Computed values

According to rev-vdW-DF2, CCHCH(O)CCC(ads) → CCCCHO(ads) + CHC(ads) on Ru(10-11) (remark: not checked against measurements) has a ΔE_rxn (species adsorbed separately) of -0.65 eV.
According to r2SCAN+rVV10, the reaction BH3(g) → BH2* + H* (dissociative adsorption; BH2 goes to the As atom and H to the Si atom) at the two atoms of one dimer (bare Si and bare As) on clean (001) surface of silicon with 2×1 periodicity (2.36 nm² supercell) (remark: the saddle may be that of another motion) has a ZPE correction to the transition state energy, referenced to the separated reactants of 0.06 eV.
At the transition-state theory on ωB97M-V//r2SCAN+rVV10 level, the reaction O-[C4H12NSi]* + AlMe3 → O-AlMe2* + [C4H12NSi]Me (AlMe3 = trimethylaluminium) at a full inhibitor layer of bis(dimethylamino)dimethylsilane (bound by SiMe2(NMe2)2 + H* → SiC4H12N* + C2H7N; 2.1 per nm²) on a-SiO2 (4.1 OH/nm²) (cell footprint 1.45 nm², gas pressure set to 10 Pa) (remark: not checked against measurements; one patch of a glass that a learned potential made; the slab has a lower form; with estimated vibrations) shows a log10[k(250 °C)/s⁻¹] for the adsorbed precursor state reacting of -5.7.
At the PBE0-D3(BJ)/SMD//B3LYP-D4 level, GeH2(OH)–TeGeH3 + H3O⁺(aq) (Ge–Te acid hydrolysis, GeTe cluster model) (adduct-free direct pathway, 1 M etchant, 3 added explicit waters) (remark: this method missed its lab check; the change with temperature is unreliable; probably too high, as the hydronium must stay beside the bond) shows a log₁₀(k_TST/s⁻¹) per bond (80 °C, [etchant] = 1 M) of -3.6 and a log₁₀(k_TST/s⁻¹) per bond (160 °C, [etchant] = 1 M) of -2.2.
At the r2SCAN+rVV10 level, HCOOH on the hydroxylated (-111) facet of monoclinic-phase HfO2 bearing both terminal (2.3 nm⁻²) and bridging (2.3 nm⁻²) OH (molecular adsorption, coverage 0.76 nm⁻²) (remark: at best metastable, as a reacted form is lower in r2SCAN+rVV10) shows a deformation energy of the substrate of 0.31 eV, a molecular deformation energy on adsorption of 0.20 eV, an interaction energy of the strained adsorbate and surface in the distortion/interaction analysis of -1.99 eV, a ΔE_c,nl on adsorption (nonlocal dispersion term) of -0.25 eV, a zero-point vibrational energy difference upon adsorption of 0.05 eV and a top harmonic vibrational wavenumber of the adsorbate of 3093 1/cm.
According to HSE06//r2SCAN+rVV10, the reaction HF(g) → F(surface) + 1/2 H2(g) on silicon (100) surface, initially bare with p(2×2) buckled dimers, with 16.9 × 10¹⁴ F atoms/cm² adsorbed (1.18 nm² supercell) (remark: r2SCAN+rVV10 missed its lab check on metals; a rebuilt layer, which a real surface needn't reach) has an average reaction energy from zero to this coverage of -1.44 eV.
At the HISS level, a Si dangling bond (backed by two Ge and one O) with added CH3 near the interface of HfO2/SiO2 on Si0.75Ge0.25(001) strained to Si (Si0.75Ge0.25 side of interface 4, the lower (001) face of Si0.75Ge0.25 against SiO2, 0.4 Å in) (remark: one site in one model; the site was built around H, so may be tight; a lower structure may be missing; not checked against measurements) shows a binding energy with respect to a gas-phase CH3 radical, positive when bound, with charge q = 0 before and after of 3.51 eV, a binding energy (positive if bound) relative to a free CH3 radical (Fermi level at the VBM of Si0.75Ge0.25) of 3.44 eV, a binding energy (positive if bound) relative to a free CH3 radical (Fermi level at mid-gap of Si0.75Ge0.25) of 3.51 eV and a binding energy (positive if bound) relative to a free CH3 radical (Fermi level at the CBM of Si0.75Ge0.25) of 3.37 eV.
According to DD-PBE0 on r2SCAN geometries, yttrium interstitial in amorphous Si3N4 (charge q = +1, average of all cells) (remark: not checked against measurements; a learned potential made the glass; the guest binds to a flaw of the glass in some cells; a lower path may be missing) has an overall barrier to travel 10 Å from the most stable position of 5.76 eV.
At the ωB97M-V//ωB97X-D3(BJ) level, gaseous BHCl2 (name: dichloroborane) shows a proportion of B 2p character in the extra electron's orbital in the optimised anion structure of 56 %, a proportion of Cl 3p character in the extra electron's orbital in the optimised anion structure of 19 %, a proportion of B 2s character in the extra electron's orbital in the optimised anion structure of 12 %, a proportion of the added electron's orbital lying outside the occupied shells of the free atoms at the optimized anion geometry of 12 % and a root-mean-square (RMS) radius of the orbital occupied by the extra electron in the geometry-optimized anion of 1.8 Å.
At the rev-vdW-DF2 on r2SCAN+rVV10 geometries level, one hafnium atom on an unsupported, defect-free monolayer of 1T-PtSe2 (remark: the same calculation in r2SCAN+rVV10 missed its lab check; may not be converged) shows a penetration transition-state energy vs. free atom of -6.17 eV.
At the rev-vdW-DF2 level, the reaction CH3CH2CH* → CH3CH2C* + H* on Mo(321) (remark: this method missed its lab check) shows an E_a from the adsorbed reactant of 0.26 eV.
According to r2SCAN, an O atom (bonded to 1 Ga and 3 Zn; 2.95 Å from the defect) at an O vacancy (charge 0; the missing O was bonded to 2 Ga and 1 Zn; nearest metals Ga at 1.4 Å, Ga at 1.6 Å, Zn at 1.7 Å, Zn at 3.3 Å and Zn at 3.4 Å) in amorphous Ga-Zn oxide (Ga:Zn = 1:5) (remark: such values missed their lab check; a learned potential made the glass) has an oxygen-17 quadrupolar coupling C_Q of -3.21 MHz and a quadrupolar asymmetry of 0.60.
At the r2SCAN ΔSCF on r2SCAN+rVV10 geometries level, a C atom (in a molecule with no bond to the surface; bonded to 3 H and N; one of 2 alike) of intact adsorbed SiMe3(NMe2) on amorphous InGaZnO4 with 6.9 OH per nm² (coverage 0.86 per nm²) (remark: its lab check passed, but had no case like this; one small patch, and a learned potential made the glass; the surface is metastable, as it has a lower form) shows a C 1s core-level binding energy (CLBE, from the surface's pre-adsorption vacuum level, aligned to one measured peak) of 290.54 eV.
According to scalar-relativistic MP2, an isolated pair of neutral Se and Kr atoms (lowest electronic state found, relative to the separate atoms) (remark: not checked against measurements) has a pair potential V(r) at r = 2 Å of 2.842 eV, a pair potential V(r) at r = 2.2 Å of 1.605 eV, a pair potential V(r) at r = 2.4 Å of 1.229 eV, a pair potential V(r) at r = 2.6 Å of 0.777 eV, a pair potential V(r) at r = 2.8 Å of 0.381 eV and a pair potential V(r) at r = 3 Å of 0.173 eV.
At the r2SCAN+rVV10 level, the isolated Mo adatom on Rh(111) at an A step (square microfacet) (remark: this method missed its lab check on barriers; the adatom is metastable, as it's lower once it enters or rearranges the surface; the slab's magnetism may be an artefact) shows a hop barrier on the terrace at the top of the step of 0.438 eV, a diffusion barrier for hopping along the lower step edge of 0.833 eV, an E_a for step descent by hopping (initial state at the upper step edge) of 1.024 eV, a Schwoebel barrier for hopping over the step edge (descent saddle less terrace saddle) of 0.743 eV, an E_a for step descent by exchange (initial state at the upper step edge) of 0.248 eV and an E_ES (exchange), descent saddle relative to terrace saddle of -0.032 eV.
According to PBEsol, Hf on C's site in 3C-SiC (space group F-43m) (neutral, Hf relaxed off the site, like an interstitial beside a vacancy) (remark: from a small supercell, whose images affect the defect strongly) has a hafnium–carbon separation (3 closest C atoms neighbouring Hf or its initial position) of 2.32 Å, a Hf–C bond-stretching force constant k (3 closest C among the neighbours of Hf and of its original site) of 5.9 eV/Å², a hafnium–silicon separation (3 closest Si atoms neighbouring Hf or its initial position) of 2.36 Å, a Hf–Si bond-stretching force constant k (3 closest Si among the neighbours of Hf and of its original site) of 15.5 eV/Å², an interatomic distance between Hf and the 4th nearest of the silicon atoms neighboring it or its starting position of 2.74 Å and a k_stretch(Hf–Si) for the 4th closest Si to Hf among those adjacent to it or to its initial site of 4.0 eV/Å².
At the ωB97X-D3(BJ) level, the gas-phase oxidative addition IrCl3 + NH3 → IrH(NH2)Cl3 (remark: a ground state's spin is unsure) shows a N···H distance for the cleaved bond in the product of 2.66 Å, a residual N···H Mayer bond order in the product after cleavage of that bond of 0.04, an interatomic distance R(Ir-N) of the newly created bond in the product of 1.80 Å, a Mayer bond order of the product's new iridium–nitrogen bond of 1.45, an interatomic distance R(Ir-H) of the newly created bond in the product of 1.56 Å and a Mayer bond order of the product's new iridium–hydrogen bond of 0.91.
At the scalar-relativistic r2SCAN level, a neutral Mg atom interacting with a neutral Nb atom in vacuum (lowest state found, V(r)/(Z_1Z_2e²/4πε_0r)) (remark: not checked against measurements) shows a Coulomb screening function at an internuclear distance of 1.8 Å of 0.00115, a Coulomb screening function at an internuclear distance of 2 Å of 0.000514, a Coulomb screening function at an internuclear distance of 2.2 Å of 0.000137, a Coulomb screening function at an internuclear distance of 2.4 Å of -7.19e-05 and a Coulomb screening function at an internuclear distance of 2.6 Å of -0.000171.
At the r2SCAN with a full core hole level, an O atom (neighbours In at 2.10 Å (which has 5 O), In at 2.10 Å (5 O), In at 2.19 Å (6 O)) in amorphous mixed oxide of indium, gallium and zinc in the atomic proportions 10:1:1 (pristine, quenched model 2, 1 eV broadening, energies calibrated against the measured ZnO peak) (remark: such values missed their lab check; a learned potential made the glass) shows an oxygen K-edge XAS onset (0.25 Mb cross-section threshold) of 531.14 eV, an absorption-weighted mean photon energy ⟨E⟩ at the O K edge from 528 to 548 eV of 537.98 eV, a 1st peak energy in O K-XANES (of 4 peaks) of 533.0 eV, an absorption peak position E_peak at the O K edge (peak 2 of 4) of 535.9 eV, an O K-edge XAS peak energy E_peak (3rd of 4) of 537.9 eV and a X-ray absorption peak energy E_p (O K edge, 4th of 4 peaks) of 544.7 eV.
According to r2SCAN on r2SCAN+rVV10 geometries, a C atom (bonded to 2 H, C and S) of intact adsorbed EtSH on a-Al2O3 (7.2 OH/nm²) (adsorbed at an areal density of 0.90/nm²) (remark: one small patch, and a learned potential made the glass; the surface is metastable, as it has a lower form) has a Bader atomic charge q(C) in the electronic ground state of -0.02 e, an atoms-in-molecules (AIM) charge on C with the core vacancy present and its charge counted of -1.07 e and a Bader electron gain ΔN of the adsorbate in response to core ionization (overestimates the transferred charge) of 0.11.
According to PBE0-D3(BJ)//ωB97X-D3(BJ), the gas-phase dissociative ionization e⁻ + MoCp(CO)2(NO) → MoCp(CO)2 + NO⁺ + 2 e⁻ (remark: not checked against measurements) has a thermochemical threshold E_th(0 K) of 13.02 eV.
At the PBEsol on HSE06 geometries level, an O vacancy (charge 0; 4.6 Å into the amorphous SiO2 from the interface; nearest its centre are Si at 1.2 Å, Si at 1.3 Å and O at 2.2 Å) in a stack of interface model of orthorhombic Hf0.5Zr0.5O2(100) on a-SiO2 (remark: atoms' shifts narrowly missed their lab check; one small model of the interface; the alloy is an ordered stand-in) shows a defect-induced Si 2p XPS binding energy shift in the initial-state approximation for the one atom of the higher-valued of 2 types located 3.9 Å from the center of the defect of 0.19 eV, a defect-induced O 1s BE shift in the initial-state approximation (one atom, 3.9 Å from the defect center) of -0.01 eV and a defect-induced Si 2p BE shift in the initial-state approximation (one atom, 4.0 Å from the defect center) of 0.13 eV.
At the r2SCAN level, an O atom (bonded to 2 Ga and 1 Zn; 2.53 Å from the defect) at an O vacancy holding one H (charge -1; as H on metal; the missing O was bonded to 2 Ga and 2 Zn; nearest metals Ga at 1.5 Å, Ga at 1.6 Å, Zn at 1.9 Å, Zn at 2.4 Å and Zn at 2.9 Å) in a-GaZnO (Ga:Zn = 1:1) (remark: not checked against measurements; a learned potential made the glass; metals trap two of the electrons, and in HSE06 such forms are almost never as stable as charge +1; without the cell's charged background, about 0.2 eV higher per unit of positive charge; with the core hole its sign may differ) shows an initial-state chemical shift of the O 1s binding energy from its mean in the defect-free film of -0.10 eV and an initial-state contribution to the O 1s binding energy shift, referenced to the same atom with no defect present of -0.11 eV.
According to r2SCAN + SOC + Boltzmann transport with a constant relaxation time, rhombohedral Ni9Ti2Zr (space group R-3m, rhombohedral) (r2SCAN-optimized geometry) (remark: the same calculation in r2SCAN missed its lab check on Hall coefficients for a constant mean free path; the mean Hall coefficient's sign depends on the scattering that is assumed; so anisotropic that a polycrystal's value can lie far from the mean) has an ordinary R_H (B ∥ a, B → 0, 295 K) of 2.08 ×10⁻¹⁰ m³/C, a R_H (ordinary, B → 0, B ∥ c, T = 295 K, negative if electron-like) of 50.8 ×10⁻¹⁰ m³/C and an orientation-averaged normal Hall coefficient at 295 K (low field, negative for n-type conduction) of 18.3 ×10⁻¹⁰ m³/C.